Computed values

We ran PET-OMAD-S (machine-learned potential) on Nb_Au (q = 0) in hexagonal Nb4AuZnC2 (P-6m2) (32-site supercell, all Δμ = 0 relative to the elemental phases) and found that its formation energy is 0.56 eV.
When Te_Sc (q = 0) (site 2 of 3) in triclinic Sc5SbTe5 (P-1) (cell size N_atoms = 33) is calculated with DFT-LDA, the density of states within about 0.4 eV of the Fermi level is 0.332 states/eV per atom.